{"compound": "Cl/Ge(001)-(2×1)", "system": "neutral In atom on Ge's site, A = 1.28 nm² per surface cell", "method": "RPBE//r2SCAN+rVV10", "remark": "r2SCAN+rVV10 missed its lab check", "segregation energy from the ninth to the top atomic layer, negative if favourable [eV]": -0.59, "ΔE(9→2), negative when favorable [eV]": -0.05, "segregation energy from the ninth to the third atomic layer (between the dimer rows), negative if favourable [eV]": -0.28, "segregation energy from the ninth to the third atomic layer (under a dimer row), negative if favourable [eV]": 0.17, "segregation energy from the ninth to the fourth atomic layer (between the dimer rows), negative if favourable [eV]": -0.17, "segregation energy from layer 9 to layer 4 (beneath a dimer row), negative if favorable [eV]": 0.14}